Simulation summary

At the r2SCAN level, CdMg2O3 (P-3m1, #164) shows a ΔH_f of -2.35 eV/atom.